orthorhombic ordered Sc0.8Al0.2N (space group Immm, orthorhombic) / PBEsol / Voigt–Reuss–Hill shear modulus 161.9 GPa / VRH-averaged elastic modulus E 389.4 GPa / ν_VRH 0.203 / aggregate compressional wave velocity VP 10.04 km s⁻¹ / S-wave velocity of the polycrystalline material 6.132 km s⁻¹ / elastic-constant Debye temperature TD 915.6 K